2-atom cluster of nickel on an α-cristobalite SiO2(101) slab terminated with 4.9 single silanols nm⁻², prior to any reaction with the substrate by GGA-PBEsol (remark: the same calculation in r2SCAN+rVV10 missed its lab check; may include a change of the surface itself; rests on an intact structure that is metastable against reacting with the surface) => energy of the heaped or upright form less the flat-lying form -0.11 eV
SnCl2(CO)⁺ → Cl⁺ + SnCl(CO) in the gas phase by ωB97M-V//ωB97X-D3(BJ) (remark: not checked against measurements) => fragmentation energy at 0 K 7.47 eV
F atom loss from gaseous YF3 to form YF2 by ωB97M-V//ωB97X-D3(BJ) (remark: not checked against measurements) => BDE(0 K) 6.72 eV
the reaction CH3C(CH3)NC* → CH3C(CH2)NC* + H* on Ni/Si-terminated NiSi(111) by RPBE//rev-vdW-DF2 (remark: not checked against measurements; the surface itself rearranges) => surface reaction energy ΔE, each adsorbate in its own cell -0.04 eV
aqueous cleavage of the Si-Si bond of SiF-Si across the dimer of a nine-atom cage cut from Si(100) and capped with H (a cluster model of silicon) by F⁻, microsolvated by 3 extra waters, 1 mol/L etchant, associative route by ωB97M-V/C-PCM//B3LYP-D4 (remark: this method missed its lab check) => reactant-complex free energy at 25 °C, referenced to the free reactants 40.5 kJ/mol, G(first intermediate, adduct) − G(separated reactants) at 25 °C 14.6 kJ/mol, Gibbs free energy change at 25 °C from the separated reactants to the second intermediate, with the bond broken and a new group bonded to the central atom 20.6 kJ/mol, G_rel of intermediate 3 (bond cleaved, new substituent on the central atom, 25 °C, zero at isolated reactants) 17.0 kJ/mol, Gibbs free energy change at 25 °C from the separated reactants to transition state 4 (H-transfer step) 31.2 kJ/mol, ΔG of the product complex vs. separated reactants (25 °C) -99.8 kJ/mol
amorphous Ga-Zn-O with Ga:Zn = 2:1, Ga atom (bonded to 4 O; 2.99 Å from the defect) at an O vacancy holding two H (charge 0; as two H on metals; the missing O was bonded to 3 Ga; nearest metals Ga at 1.6 Å, Ga at 2.2 Å, Ga at 3.1 Å, Zn at 3.2 Å and Ga at 3.3 Å) by LAK on r2SCAN geometries (remark: such values missed their lab check; a learned potential made the glass) => ⁷¹Ga NMR quadrupolar coupling parameter C_Q 22.1 MHz
transition state of the gas-phase reaction CH3C(O)OH + Si(CH3)(OSiH3)3 → CH4 + Si(OSiH3)3(OC(O)(CH3)), singlet path; second reactant: a molecular model of a methyl; surface modeled: a low-k organosilicate by ωB97X-D3(BJ) => imaginary frequency ν‡ (absolute value) 1174 cm^-1, Hirshfeld group charge Q of the atoms originating from the first reactant 0.07 e
gas-phase reaction PBr2 → PBr + Br by a collision-limit estimate on r2SCAN-D4//PBE0-D3(BJ) (remark: not checked against measurements) => log₁₀ of the upper-bound high-pressure-limit rate coefficient in s⁻¹ at 200 °C -14.0, log₁₀ of the upper-bound high-pressure-limit rate coefficient in s⁻¹ at 300 °C -8.9, log₁₀ of the upper-bound high-pressure-limit rate coefficient in s⁻¹ at 400 °C -5.2
dimerized Si(100)-(2×1) with one terminal Si-Cl bond per dimer atom, etch step (*O)(*Si)(*SiCl)SiCl + HCl(g) → (*Si)(*SiCl)SiCl2···*OH (HCl adding across the Si-O back bond; O inserted in one of its back bonds), cell area 1.18 nm² by HSE06-D3(BJ)//r2SCAN+rVV10 (remark: its k-points omit Γ, so the gap may be too wide) => computed gap between the highest occupied and lowest unoccupied levels of the thin slab before reaction, including surface states 2.16 eV, E_HOMO (slab, before reaction, vs. vacuum) -6.61 eV, E_LUMO − E_vac of the slab before reaction -4.45 eV, computed gap between the highest occupied and lowest unoccupied levels of the thin slab at the TS, including surface states 2.11 eV, computed electronic gap of the thin slab model with surface-bound products, counting surface states 2.06 eV
amorphous In2O3, In atom (bonded to 5 O; 3.83 Å from the defect) at an O vacancy (charge 0; the missing O was bonded to 3 In; nearest metals In at 1.7 Å, In at 2.0 Å, In at 2.6 Å, In at 3.8 Å and In at 3.8 Å) by LAK on r2SCAN geometries (remark: such values missed their lab check, which had only other elements; a learned potential made the glass; it may ionize in a larger cell) => ¹¹⁵In C_Q 208 MHz
amorphous InGaZnO4, O atom (bonded to 2 In, 1 Ga and 1 Zn; to 1 In, 1 Ga and 1 Zn without the defect; 3.89 Å from the defect) at an O vacancy (charge +2; the missing O was bonded to 2 Ga and 1 Zn; nearest metals Ga at 2.1 Å, Zn at 2.2 Å, Ga at 2.6 Å, Zn at 3.0 Å and In at 3.2 Å) by LAK on r2SCAN geometries (remark: such values missed their lab check; a learned potential made the glass) => ¹⁷O quadrupole coupling constant (C_Q) -3.51 MHz
cleavage of chlorine from surface-bound SiClF, with SiF and Cl both staying adsorbed, on CoSi2(111) terminated by silicon by harmonic transition-state theory on rev-vdW-DF2 (remark: this method missed its lab check on barriers) => base-10 logarithm of the forward reaction rate constant in s⁻¹ at 200 °C 4.3, base-10 logarithm of the forward reaction rate constant in s⁻¹ at 300 °C 5.8, base-10 logarithm of the forward reaction rate constant in s⁻¹ at 400 °C 6.8, log10(k_rev/s⁻¹) at 300 °C, per site at unit coverages 6.9
trinickel silicide (Ni3Si) (space group Pm-3m), Si vacancy (V_Si) by PBEsol + dilute-defect thermodynamics (remark: the same calculation in r2SCAN missed its lab check on diffusion in compounds; uses lower magnetic states in which it wasn't relaxed) => Arrhenius formation energy at 300 °C at exact stoichiometry 2.29 eV, effective formation energy at 300 °C with 0.2 at.% excess Ni 1.40 eV, effective formation energy at 300 °C with 0.2 at.% excess Si 3.18 eV
the gas-phase reaction Hf(MeCp)2(CH3)2 + cyclo[OSiH2OSiH2OSiH2] → Hf(OSiH2OSiH2OSiH2CH3)(MeCp)2(CH3), second reactant: a molecular model of a siloxane ring of three Si; surface modeled: silica by transition-state theory with Eckart tunneling on PBE0-D3(BJ)//ωB97X-D3(BJ) (remark: not checked against measurements) => log10 k at 100 °C (high-pressure limit, k in cm³ molecule⁻¹ s⁻¹) -27.6, log10 k at 200 °C (high-pressure limit, k in cm³ molecule⁻¹ s⁻¹) -25.4, log10 k at 300 °C (high-pressure limit, k in cm³ molecule⁻¹ s⁻¹) -24.0, log10 k at 400 °C (high-pressure limit, k in cm³ molecule⁻¹ s⁻¹) -23.0
0.25 ML O(fcc)/Ir(111)-(2×2), C atom (bonded to H, C and N, and to Ir of the surface) of intact adsorbed pyrrole, at a coverage of 0.98/nm² by PBEsol ΔSCF on r2SCAN+rVV10 geometries (remark: its lab check passed, but had no case like this; a bond of the surface opens) => binding energy Eb of the carbon 1s level with respect to the Fermi energy after calibration to one experimental line 285.20 eV
surface-bound C2H5 on the (110) facet of molybdenum, supercell area of 1.12 nm² by optB88-vdW//rev-vdW-DF2 => E_f per adsorbate at 0.9 nm⁻² (average, referenced to CH4(g) and H2(g)) 0.49 eV, E_f per adsorbate at 1.8 nm⁻² (average, referenced to CH4(g) and H2(g)) 0.50 eV, E_f per adsorbate at 2.7 nm⁻² (average, referenced to CH4(g) and H2(g)) 0.52 eV, E_f per adsorbate at 3.6 nm⁻² (average, referenced to CH4(g) and H2(g)) 0.53 eV, E_f per adsorbate at 4.5 nm⁻² (average, referenced to CH4(g) and H2(g)) 0.62 eV, E_f per adsorbate at 5.3 nm⁻² (average, referenced to CH4(g) and H2(g)) 0.65 eV
the aqueous cleavage of the Hf-N bond of Hf(OH)3-NH2 (a cluster model of the oxidised surface of a nitride of Hf) by F⁻, 3 further explicit waters, etchant at 1 mol/L, a path on which the metal first binds the new group by r2SCAN-D4/SMD//B3LYP-D4 (remark: this method missed its lab check; includes the metal's uptake of water; the metal may hold too few waters) => reactant-complex free energy at 25 °C, referenced to the free reactants -104.5 kJ/mol, first transition-state free energy referenced to the reactants at infinite separation (hafnium–fluorine bond formation, 25 °C) -76.1 kJ/mol, Gibbs free energy of the intermediate (bond intact, new non-water ligand on the metal) relative to the separated reactants at 25 °C -137.7 kJ/mol, ΔG_TS2 relative to the free reactants (Hf-N breaking, T = 25 °C) -96.9 kJ/mol, ΔG of the product complex vs. separated reactants (25 °C) -125.8 kJ/mol
m-phase HfO2(010) film between TiN(001) contacts with 7.5 added oxygen atoms per square nanometer, Ti atom (bonded to 4 N at 1.90 to 2.22 Å and 2 O at 2.02 to 2.31 Å; 2.6 Å from the defect's centre; in the electrode's outer plane) at an N vacancy (in the electrode's outer plane) in a stack by r2SCAN meta-GGA (remark: one small model of the interface; includes a wider rearrangement of the stack; atoms move off their sites) => Ti Bader charge (ground state) 2.08 e
baddeleyite (zirconium dioxide), vacancy–vacancy complex (V_Zr–V_O), charge -3, spin 1/2, on the O site with 3 Zr at a mean 2.09 Å, about C1 symmetry, nucleus: Zr with 6 O at 2.04 to 2.26 Å, with the most spin by PBEsol on HSE06 geometries => ∫(ρ↑ − ρ↓) dV over the atom's Voronoi cell 0.364 electrons
CN on δ-Ni2Si(100), Ni-terminated, in the b < a < c axis setting by optB88-vdW//rev-vdW-DF2 (remark: the same calculation in rev-vdW-DF2 missed its lab check) => formation energy relative to CH4(g), NH3(g) and H2(g) 1.88 eV
CNH2(ads) → NH2(ads) + C(ads) on mixed-terminated (Co/Si) CoSi(100) by RPBE//rev-vdW-DF2 (remark: not checked against measurements; the surface itself rearranges) => surface reaction energy ΔE, each adsorbate in its own cell 0.35 eV
C2H4 on Al/Sc-terminated Al3Sc(111) with 13.8 preadsorbed N atoms/nm², supercell area of 1.16 nm² by rev-vdW-DF2 (remark: the surface itself rearranges; the layer rearranges into a lower form than its reference; the layer is metastable) => nearest-neighbour C_ads–Al_surf distance 2.04 Å, nearest-neighbour C_ads–Sc_surf distance 2.36 Å, r_max(C–H), adsorbate-internal bonds 1.11 Å, C–C bond length in the adsorbate 1.56 Å
amorphous Al2O3 layer between (110)-oriented molybdenum electrodes with an additional 6.2 oxygen atoms per square nanometre, Mo atom (bonded to 2 O at 2.06 to 2.21 Å and 8 Mo at 2.61 to 3.29 Å; in the electrode's outer plane) in a stack by PBEsol ΔSCF on r2SCAN geometries (remark: atoms' shifts narrowly missed their lab check; one small model of the interface; the stack has a lower, rebuilt form) => binding energy of the molybdenum 3d5/2 core level from the Fermi energy, calibrated using one experimental line 228.36 eV, Mo 3d core-level shift relative to the mean binding energy inside the electrode 0.23 eV, initial-state component of the molybdenum 3d chemical shift from the mean peak position inside the electrode 0.32 eV, Mo 3d BE shift due to final-state effects, relative to the mean BE inside the electrode -0.09 eV
bare NiAl(110), surface Al atom (bonded to 8 Ni and 6 Al, and to N of the adsorbate; 2.0 Å below the adsorbate-free surface's top heavy atom) beside adsorbed atomic N, coverage 1.08 per nm² by r2SCAN ΔSCF on r2SCAN+rVV10 geometries (remark: its lab check passed, but had no case like this; its calibration, in a metal, may not carry over; a bond of the surface opens) => binding energy Eb of the aluminum 2p3/2 level with respect to the Fermi energy after calibration to one experimental line 72.85 eV
wurtzite GaN with 29.2% Sc on the cation sublattice, cell and ions relaxed to zero stress, single Ga34Sc14N48 SQS cell by DFT-LDA (remark: not checked against measurements) => static dielectric constant perpendicular to c at fixed strain 10.82, clamped static relative permittivity along the c axis 13.04
unsupported ultrathin film of rutile-phase TiO2 (P42/mnm) consisting of 10 cation planes parallel to (001), 2×2 slab, coverage of 4 NH3 per 84 Å² on each face by PBEsol on r2SCAN+rVV10 geometries (remark: not checked against measurements) => surface energy σ (mean of both faces, relative to the crystal and free NH3 at 0 K) 0.49 J m-2, average adsorption energy E_ads per NH3 molecule, referenced to the clean slab (negative if favourable) -1.082 eV
wurtzite GaN with La on 4.17% of the cation sites, stress-free, one quasi-random Ga46La2N48 cell by DFT-LDA (remark: not checked against measurements) => kt² 2.0 %
GaEt3 adsorbed on bare TiN(100), non-dissociative adsorption, θ = 0.86 nm⁻² by r2SCAN+rVV10 => shortest interfacial C-Ti bond, adsorbate C to substrate Ti 2.72 Å, shortest interfacial H-Ti bond, adsorbate H to substrate Ti 2.20 Å, shortest interfacial Ga-N bond, adsorbate Ga to substrate N 2.11 Å, largest Δd(Ga-C) on adsorption 0.068 Å
amorphous Ga-Zn-O with Ga:Zn = 5:1, O atom (bonded to 3 Ga and 1 Zn; 1.98 Å from the defect) at an O vacancy holding one H (charge +1; as H on metal; the missing O was bonded to 3 Ga; nearest metals Ga at 1.8 Å, Ga at 2.0 Å, Ga at 2.0 Å, Zn at 3.2 Å and Ga at 3.4 Å) by HSE06 on r2SCAN geometries (remark: such values missed their lab check; a learned potential made the glass; includes a lasting rearrangement of the glass) => ¹⁷O quadrupole coupling constant (C_Q) 2.09 MHz
loss of NH2 from TaCl4(NH2) to give TaCl4 in the gas phase by ωB97M-V//ωB97X-D3(BJ) (remark: not checked against measurements) => BDE(0 K) 3.58 eV
sublimation Cd2(S2CNEt2)4(s) → Cd2(S2CNEt2)4(g), molecular solid, P21/c, 2 f.u. per primitive cell by rev-vdW-DF2 (remark: this method missed its lab check on differences between like compounds; this functional's sublimation energies depend on the pseudopotentials) => electronic sublimation energy (no vibrational corrections) 253.5 kJ/mol, heat of sublimation at 298 K 250.0 kJ/mol, cohesive energy of the crystal relative to unrelaxed molecules 268.9 kJ/mol, conformational energy change from the in-crystal to the relaxed gas-phase geometry -15.4 kJ/mol
hydroxylated α-Al2O3(0001), with 15.3 bridging OH per nm², C atom (bonded to H, O and 2 C; one of 4 alike) of intact adsorbed Hf(OiPr)4, coverage 0.73 per nm² by PBEsol ΔSCF on r2SCAN+rVV10 geometries (remark: its lab check passed, but had no case like this) => C 1s binding energy (referenced to the vacuum level of the adsorbate-free surface, calibrated to one measured line) 290.87 eV